Calculated properties

compound & symmetry & case & theory & remark & result & experiment \\
\hline
AlGa$_{3}$La (100) surface & I4mm & 9.0 Å slab & r2SCAN & - & average DOS within approximately ±0.2 eV of the Fermi level 0.314 states/eV per atom & - \\
Rh$_{5}$Sn (010) surface & C2/m & 3.9 Å slab & MVS & - & average DOS within approximately ±0.2 eV of the Fermi level 1.937 states/eV per atom & - \\
Pd$_{8}$SbZn$_{2}$ (110) surface & C2/m & 3.9 Å slab & optPBE-vdW & doubtful & average DOS within approximately ±0.2 eV of the Fermi level 0.531 states/eV per atom & - \\
GeIrZn$_{2}$ & - & slab cut parallel to the (0001) plane, slab thickness of about 8 Å, indexed in the ordered cell, Zn atoms nearest the surface replaced with Cd & HSE06 & - & average DOS within approximately ±0.2 eV of the Fermi level 0.145 states/eV per atom & - \\
CuNiTe & - & slab cut parallel to the (001) plane, slab thickness of about 12 Å, indexed in the ordered cell, Cu atoms nearest the surface replaced with Mn & PBEsol & - & average DOS within approximately ±0.2 eV of the Fermi level 0.476 states/eV per atom; electron spin polarization in an energy window around E$_{F}$ 6.08 %; largest on-site spin moment 3.765 μB & - \\
CoFe$_{4}$Zr$_{5}$ (110) surface & P4/mmm & 6.6 Å slab & HSE06 & doubtful & average DOS within approximately ±0.2 eV of the Fermi level 0.528 states/eV per atom; electron spin polarization in an energy window around E$_{F}$ -4.34 % & - \\
AuPd$_{8}$Zn$_{2}$ (001) surface & C2/m & 11.8 Å slab & PBEsol & - & average DOS within approximately ±0.2 eV of the Fermi level 0.890 states/eV per atom & - \\
GaPtSc (010) surface & Pnma & 8.7 Å slab & LDA & - & average DOS within approximately ±0.2 eV of the Fermi level 0.549 states/eV per atom & - \\
Co$_{3}$Fe$_{4}$Ni$_{2}$Pt (010) surface & Amm2 & 3.6 Å slab & PBEsol & - & average DOS within approximately ±0.2 eV of the Fermi level 1.327 states/eV per atom; electron spin polarization in an energy window around E$_{F}$ -68.73 %; largest on-site spin moment 2.947 μB & - \\
ScWO4 & Cmmm & (010) surface, 10.4 Å film & r2SCAN & - & average DOS within approximately ±0.2 eV of the Fermi level 0.484 states/eV per atom & - \\
Au$_{6}$Hf$_{2}$Ru (100) surface & C2/m & 12.0 Å slab & r²SCAN+SOC & - & average DOS within approximately ±0.2 eV of the Fermi level 0.449 states/eV per atom & - \\
AgPd$_{4}$Sn & - & slab cut parallel to the (100) plane, slab thickness of about 8 Å, indexed in the ordered cell, Pd atoms nearest the surface replaced with Ni & HSE12 & - & average DOS within approximately ±0.2 eV of the Fermi level 0.216 states/eV per atom; electron spin polarization in an energy window around E$_{F}$ 20.30 %; largest on-site spin moment 0.967 μB & - \\
Cu$_{2}$RuSc$_{8}$ (110) surface & C2/m & 8.9 Å slab & r²SCAN+SOC & - & average DOS within approximately ±0.2 eV of the Fermi level 1.066 states/eV per atom & - \\
AgBiIn (001) surface & Immm & 11.7 Å slab & HISS & doubtful & average DOS within approximately ±0.2 eV of the Fermi level 0.481 states/eV per atom & - \\
Fe$_2$CeP$_2$ & I4/mmm & - & HSE06 & - & average DOS within approximately ±0.2 eV of the Fermi level 0.342 states/eV per atom & - \\
IrNbTiV (110) surface & F-43m & 10.9 Å slab & r²SCAN+SOC & - & average DOS within approximately ±0.2 eV of the Fermi level 0.858 states/eV per atom & - \\
Ge$_{2}$PdZr$_{2}$ (100) surface & P4/mbm & 9.9 Å slab & PBEsol & - & average DOS within approximately ±0.2 eV of the Fermi level 0.718 states/eV per atom & - \\
YZr$_{3}$ (10-11) surface & P6$_{3}$/mmc & 7.7 Å slab & WC & - & average DOS within approximately ±0.2 eV of the Fermi level 1.150 states/eV per atom & - \\
ordered Ta$_{0.5}$Nb$_{0.5}$W (110) surface & P4/mmm & 4.5 Å slab & vdW-DF3-opt1 & doubtful & average DOS within approximately ±0.2 eV of the Fermi level 1.444 states/eV per atom & - \\
Au$_{3}$CuHf$_{2}$ & - & slab cut parallel to the (110) plane, thickness of about 7 Å, with substitution of the outermost Au by Pd & r2SCAN & - & average DOS within approximately ±0.2 eV of the Fermi level 0.567 states/eV per atom & - \\
MnFeAs & P-62m & - & HISS & - & average DOS within approximately ±0.2 eV of the Fermi level 0.243 states/eV per atom; electron spin polarization in an energy window around E$_{F}$ 31.54 %; largest on-site spin moment 3.980 μB & MnFeAs (P4/nmm): ordered moment = 3.6 μB (for Mn, neutron diffraction) \\
Ir$_{4}$Sn$_{6}$Zr & - & slab cut parallel to the (001) plane, slab thickness of about 10 Å, indexed in the ordered cell, Sn atoms nearest the surface replaced with Pb & LDA & - & average DOS within approximately ±0.2 eV of the Fermi level 0.501 states/eV per atom & - \\
In$_{3}$Ir$_{2}$Mg$_{3}$Pt & P-62m & - & HSE06 & - & average DOS within approximately ±0.2 eV of the Fermi level 0.346 states/eV per atom & - \\
GaNiPdSc (110) surface & F-43m & 4.3 Å slab & HSE06 & - & average DOS within approximately ±0.2 eV of the Fermi level 0.429 states/eV per atom & - \\
Sc2RuIr & - & (110) film, about 9 Å thick & BEEF-vdW & - & average DOS within approximately ±0.2 eV of the Fermi level 0.844 states/eV per atom & - \\
Ga$_{3}$Zr$_{5}$ (101) surface & I4/mcm & 7.2 Å slab & r2SCAN & - & average DOS within approximately ±0.2 eV of the Fermi level 1.220 states/eV per atom & - \\
Ca$_{2}$In$_{3}$Pd$_{2}$ & - & slab cut parallel to the (110) plane, slab thickness of about 8 Å, indexed in the ordered cell, Ca atoms nearest the surface replaced with Sr & HSE06 & - & average DOS within approximately ±0.2 eV of the Fermi level 0.410 states/eV per atom & - \\
Ag3Cu7 & P4mm & (110) surface, 5.8 Å film & r²SCAN+SOC & doubtful & average DOS within approximately ±0.2 eV of the Fermi level 0.268 states/eV per atom & - \\
CoCsF$_{3}$ (11-20) surface & P6$_{3}$/mmc & 9.3 Å slab & PBEsol & - & average DOS within approximately ±0.2 eV of the Fermi level 1.002 states/eV per atom; electron spin polarization in an energy window around E$_{F}$ -100 %; largest on-site spin moment 2.606 μB & - \\
Cu$_{2}$MoPt$_{3}$ (101) surface & P4/mmm & 5.3 Å slab & HSE06 & - & average DOS within approximately ±0.2 eV of the Fermi level 0.444 states/eV per atom & - \\
AgTaZr (100) surface & P4/nmm & 8.5 Å slab & PBEsol & - & average DOS within approximately ±0.2 eV of the Fermi level 0.928 states/eV per atom & - \\
Au$_{3}$Co$_{2}$Ti$_{3}$ & P-62m & - & LDA & - & average DOS within approximately ±0.2 eV of the Fermi level 0.795 states/eV per atom & - \\